Simulation summary

Within HSE06-D3(BJ)//r2SCAN+rVV10, the reaction N2H4 → NHNH2* + H* (dissociative adsorption) on bare GaN(10-10) (0.99 nm² cell) (remark: r2SCAN+rVV10 missed its lab check on barriers) is found to have an Ea from the adsorbed state of 0.16 eV, a transition-state energy relative to the separated reactants of -1.91 eV and a reverse activation energy of 0.66 eV. The reaction H2 → H* + H* (dissociative adsorption) on bare Re(0001) surface (A = 1.05 nm² per surface cell) was studied in rev-vdW-DF2//r2SCAN+rVV10 (remark: r2SCAN+rVV10 missed its lab check on barriers), where its Ea from the adsorbed state equals 0.08 eV, its transition-state energy relative to the separated reactants equals -0.33 eV and its reverse activation energy equals 1.08 eV. The reaction (O)2SiH(NMe2)* + H2O → (O)2SiH(OH)* + HNMe2 (co-reactant's ligand exchange; following O-H* + SiH(NMe2)3 → O-SiH(NMe2)2* + HNMe2 and then O-H* + O-SiH(NMe2)2* → (O)2SiH(NMe2)* + HNMe2; the grafted Si is bonded to two O of the surface) on OH-covered a-SiO2 with 4.1 OH sites per nm² (in-plane supercell area of 1.45 nm²) was studied in HSE06-D3(BJ)//r2SCAN+rVV10 (remark: r2SCAN+rVV10 missed its lab check on barriers; one patch of a glass that a learned potential made), where its activation energy Ea measured from the adsorbed state equals 0.76 eV, its transition-state energy relative to the separated reactants equals 0.24 eV, its back-reaction barrier from the surface-bound products equals 1.24 eV and its largest energy rise from any state to any later state along the reaction coordinate, including product desorption equals 0.76 eV. Within r2SCAN+rVV10, the reaction Ga-O + H2O → Ga-OH + H-O of one molecule with one Ga-O bond in amorphous InGaZnO4 network (attack on Ga with 5 O ligands, at one bond of length 1.91 Å selected for a low TS, leaving O attached to 2 Ga and 1 In at 104° and 105° relative to the bond) (remark: barely checked against measurements; a learned potential made the glass; other bonds change too; probably about 0.2 eV too low, to judge by coupled cluster on molecules; the search is unsure in glasses with a metal; includes the molecule's move from another atom, where it may react more easily; a higher saddle may lie on the way) is found to have a ΔE‡ relative to the molecule's lowest minimum beside the bond of 0.87 eV. Within r2SCAN+rVV10, the ligand transfer F* + SOCl2 → Cl* + SOFCl, which hands Cl to a top Zr atom (originally bonded to 6 F) on ZrF4(100) in the β phase (surface area of 1.54 nm² per cell) (remark: this method missed its lab check on barriers; a higher saddle may lie on the way; a lower path may exist) is found to have an Ea from the adsorbed state of 1.21 eV, a transition-state energy relative to the separated reactants of 0.12 eV, an energy barrier of the back reaction from the adsorbed products of 0.37 eV and a maximum energy climb along the path through desorption, from any state to a later one of 1.29 eV. Within RPBE//r2SCAN+rVV10, the ligand transfer F* + SiI4 → I* + SiFI3, which hands I to a top Zn atom (originally bonded to 4 F and 1 O) on F-terminated wurtzite ZnO(10-10) with 11.9 F/nm² (surface area of 1.34 nm² per cell) (remark: r2SCAN+rVV10 missed its lab check on barriers; the surface is metastable, as it has a lower form) is found to have an Ea from the adsorbed state of 0.63 eV, a transition-state energy relative to the separated reactants of 1.21 eV, an energy barrier of the back reaction from the adsorbed products of 1.75 eV and a maximum energy climb along the path through desorption, from any state to a later one of 1.21 eV. The ligand transfer F* + Si(CH3)3(NMe2) → NMe2* + SiF(CH3)3, which hands NMe2 to a top Al atom (originally bonded to 2 O and 2 F) on F-terminated α-Al2O3(0001) (10.2 F/nm²) (surface area of 1.37 nm² per cell) was studied in RPBE//r2SCAN+rVV10 (remark: r2SCAN+rVV10 missed its lab check on barriers; the starting site has a lower form), where its Ea from the adsorbed state equals 1.20 eV, its transition-state energy relative to the separated reactants equals 1.40 eV, its energy barrier of the back reaction from the adsorbed products equals 0.24 eV and its maximum energy climb along the path through desorption, from any state to a later one equals 1.40 eV. The ligand transfer Cl* + H(Me2amd) → Me2amd* + HCl (Me2amd = N,N'-dimethylacetamidinate), which hands Me2amd to a top Hf atom (originally bonded to 4 O and 3 Cl) on chlorinated monoclinic HfO2(-111), with 9.2 Cl per nm² (1.31 nm² cell) was studied in RPBE//r2SCAN+rVV10 (remark: r2SCAN+rVV10 missed its lab check on barriers; a lower path may exist; a surface atom is also pulled from its site; includes the strain of a crowded layer; the saddle may be that of another motion), where its Ea from the adsorbed state equals 1.98 eV and its transition-state energy relative to the separated reactants equals 2.32 eV. The reaction B-O + CH3OH → B-OCH3 + H-O of one molecule with one B-O bond in borophosphosilicate glass with a 3:2:14 molar ratio of boron to phosphorus to silicon (model composition Si28B6P4O75) (for cleavage of one typical 1.36 Å bond between the B under attack (bound to 3 O) and the departing O (bound to 1 B and 1 Si, bond angle 139°)) was studied in r2SCAN on r2SCAN+rVV10 geometries (remark: barely checked against measurements; the glass is a bond-switching model; other bonds change too; probably about 0.2 eV too low, to judge by coupled cluster on molecules; includes the molecule's move from another atom, where it may react more easily), where its ΔE‡ relative to the molecule's lowest minimum beside the bond equals 1.73 eV. The etch step CH2F2(g) → CH2F (on 1 Ge) + F (on 1 Si) (CH2F2 breaking its C-F bond) on bare Si0.5Ge0.5(100) with buckled dimers (p(2×2)) (simulation cell of 1.22 nm²) was studied in r2SCAN+rVV10 (remark: not checked against measurements; one random arrangement of the alloy), where its Ea (from the adsorbed state) equals 0.24 eV, its transition-state energy relative to the separated reactants equals -0.04 eV, its reverse activation energy equals 2.49 eV and its overall energy barrier (largest rise from any state to a later one) equals 0.24 eV. The etch step Br2(g) → Br (held as an anion, near the surface but with no covalent bond to it) + Br (on the site's own Ge and its neighbour Ge), with the surface's Ge-Ge parted (the first reaction of Br2 near the Ge-Ge back bond of (*Ge)(*GeH)2GeBr) on mono-H-terminated Ge(110), one H per top-layer Ge (surface area of 1.36 nm² per cell) was studied in rev-vdW-DF2//r2SCAN+rVV10 (remark: r2SCAN+rVV10 missed its lab check on barriers; a lower path may exist; another bond may react more easily), where its Ea from the adsorbed state equals 0.67 eV, its transition-state energy relative to the separated reactants equals 0.26 eV, its reverse activation energy equals 0.07 eV and its overall barrier (largest rise from any state to a later one) equals 0.67 eV. Within r2SCAN+rVV10, the ligand transfer F* + AlCl(CH3)2 → Cl* + AlF(CH3)2, which hands Cl to a top In atom (originally bonded to 6 F; already with 1 Cl in place of as many F) on (01-12) surface of InF3 (surface area of 1.17 nm² per cell) (remark: this method missed its lab check on barriers; a barrierless path may exist; a higher saddle may lie on the way; a lower path may exist; other bonds change too; the barrier may be largely the molecule's release from another site) is found to have an Ea from the adsorbed state of 1.10 eV, a transition-state energy relative to the separated reactants of -1.07 eV and an energy barrier of the back reaction from the adsorbed products of 1.44 eV. Within RPBE//r2SCAN+rVV10, the reaction N2H4 → NHNH2* + H* (dissociative adsorption) on bare Cu(110) surface (A = 1.08 nm² per surface cell) (remark: r2SCAN+rVV10 missed its lab check on barriers) is found to have an Ea from the adsorbed state of 1.21 eV, a transition-state energy relative to the separated reactants of 0.74 eV and a reverse activation energy of 0.61 eV. The ligand transfer F* + Al(CH3)3 → CH3* + AlF(CH3)2, which hands CH3 to the added Al atom (originally bonded to 5 F; already with 2 CH3 in place of as many F) on α-AlF3(01-12) with one extra AlF3 formula unit (surface area of 1.92 nm² per cell) was studied in RPBE//r2SCAN+rVV10 (remark: r2SCAN+rVV10 missed its lab check on barriers; a lower path may exist; other bonds change too; the saddle may be that of another motion), where its Ea from the adsorbed state equals 1.73 eV, its transition-state energy relative to the separated reactants equals 1.13 eV and its energy barrier of the back reaction from the adsorbed products equals 1.10 eV. The reaction Cl* + H* → HCl(g) (recombinative desorption) at two top atoms that face each other across a trough (Al-Cl and Sb-H) on otherwise clean AlSb(110) surface (A = 1.61 nm² per surface cell) was studied in RPBE//r2SCAN+rVV10 (remark: r2SCAN+rVV10 missed its lab check on barriers; a lower path may exist; no saddle was found), where its energy barrier equals 0.86 eV. The reaction As-Se + HCl → As-Cl + H-Se of one molecule with one As-Se bond in amorphous As2Se3 network (arithmetic mean across 3 typical bonds) was studied in PBE0-D3(BJ) on r2SCAN+rVV10 geometries (remark: barely checked against measurements; a learned potential made the glass; probably about 0.2 eV too low, to judge by coupled cluster on molecules; many such bonds gave no path; at some sites a higher saddle may lie on the way), where its ΔE‡ relative to the molecule's lowest minimum beside the bond equals 0.70 eV. Within HSE06-D3(BJ)//r2SCAN+rVV10, the reaction Si(SiH3)4(g) → Si(SiH3)3* + SiH3* (dissociative adsorption; Si(SiH3)3 goes to the Si adatom and SiH3 to the Si rest atom) at an adatom and the nearest rest atom (bare Si and bare Si) on clean silicon (111) surface with a 2×2 array of adatoms (A = 1.54 nm² per surface cell) (remark: r2SCAN+rVV10 missed its lab check on barriers) is found to have an Ea from the adsorbed state of 0.17 eV, a transition-state energy relative to the separated reactants of -0.74 eV, a reverse activation energy of 2.11 eV and an overall energy barrier (largest rise from any state to a later one) of 0.17 eV. The reaction O-H* + SnMe(NMe2)3 → O-SnMe(NMe2)2* + HNMe2 (first ligand exchange) on hydroxylated bixbyite In2O3(111), with 3.4 bridging OH per nm² (1.78 nm² cell) was studied in HSE06-D3(BJ)//r2SCAN+rVV10 (remark: r2SCAN+rVV10 missed its lab check on barriers; a barrierless path may exist; the saddle may be that of another motion), where its activation barrier relative to an intermediate equals 0.12 eV, its transition-state energy relative to the separated reactants equals -1.53 eV and its reverse barrier height with respect to the products in their adsorbed state equals 0.44 eV. The reaction CH3* → CH2* + H* (decomposition of an adsorbed fragment; the group's H moves to a surface C atom that is bonded to its site) at two bonded surface atoms (C-CH3 and bare C) on otherwise H-covered diamond(110) surface (in-plane supercell area of 1.07 nm²) was studied in HSE06-D3(BJ)//r2SCAN+rVV10 with a ωB97M-V cluster correction (remark: r2SCAN+rVV10 missed its lab check on barriers), where its energy barrier equals 1.77 eV and its reverse activation energy equals 1.84 eV. Within rev-vdW-DF2 on r2SCAN+rVV10 geometries, the reaction Sn-O + H2O → Sn-OH + H-O of one molecule with one Sn-O bond in amorphous SnO2 network (one representative bond, d(Sn–O) = 2.22 Å, forming ∠Sn–O–Sn = 113° and 139°, attacked Sn bound to 7 O, leaving O to 3 Sn) (remark: barely checked against measurements; a learned potential made the glass; other bonds change too; probably about 0.2 eV too low, to judge by coupled cluster on molecules; the search is unsure in glasses with a metal; the attacked bond doesn't fully break) is found to have a ΔE‡ relative to the molecule's lowest minimum beside the bond of 1.31 eV. The reaction AsH2C(CH3)3(g) + Cl* → AsHC(CH3)3* + HCl(g) (exchange with a surface group; the molecule's H atom bonds to the surface group's Cl atom, and the rest of the molecule stays on the surface) at a surface Ga atom on otherwise clean GaP(001)-2×4 with mixed dimers (a neighbouring P bears H, 2.36 nm² cell) was studied in rev-vdW-DF2//r2SCAN+rVV10 (remark: not checked against measurements; the barrier may be largely the molecule's release from another site), where its activation energy Ea measured from the adsorbed state equals 1.01 eV, its transition-state energy relative to the separated reactants equals 0.10 eV, its back-reaction barrier from the surface-bound products equals 0.16 eV and its largest energy rise from any state to any later state along the reaction coordinate, including product desorption equals 1.24 eV. The reaction B(C2H5)3(g) + H* → B(C2H5)2* + C2H6(g) (exchange with a surface group; the molecule's C atom bonds to the surface group's H atom, and the rest of the molecule stays on the surface) at a surface N adatom on H-covered AlN(0001)-2×2 with N adatoms (1.00 nm² cell) was studied in r2SCAN+rVV10 (remark: not checked against measurements; a higher saddle may lie on the way), where its activation energy from an intermediate equals 1.28 eV, its transition-state energy relative to the separated reactants equals -0.76 eV and its Ea,rev from an intermediate equals 1.27 eV. Within RPBE//r2SCAN+rVV10, the etch step (*N)3Si(NH2) + HF(g) + HF(g) → (*N)3SiF + HF(g) + NH3(g) (HF replacing NH2, with a second HF as the proton's relay) on a-Si3N4 with 4.3 NH2/nm² and 4.3 NH/nm² (initial coordination shell of the reacting Si: 4 N at 1.72, 1.75, 1.77 and 1.77 Å, scissile bond 1.72 Å, supercell area 1.16 nm²) (remark: r2SCAN+rVV10 missed its lab check on barriers; a higher saddle may lie on the way; a proton is already shared or passed in the adsorbed state; its edge-sharing tetrahedra may be unusually reactive; one patch of a glass that a learned potential made; one site of one small amorphous model; the saddle covers only a later part of the step; the surface is metastable, as it has a lower form) is found to have an Ea (from the adsorbed state) of 1.20 eV. Within ωB97M-V//r2SCAN+rVV10, the reaction S-H* + ZnEt2 → S-ZnEt* + C2H6 (first ligand exchange) on zinc-blende ZnS(110) with 1 ML of H2S (one per surface Zn), one third dissociated to SH + H (A = 1.22 nm² per surface cell) (remark: r2SCAN+rVV10 missed its lab check on barriers; the reference surface relaxed to a lower form) is found to have an Ea from the adsorbed state of 0.48 eV, a transition-state energy relative to the separated reactants of -0.34 eV, a reverse barrier height with respect to the products in their adsorbed state of 2.25 eV and an overall barrier height, largest energy difference between any state and a later, higher one, counting desorption of 0.48 eV.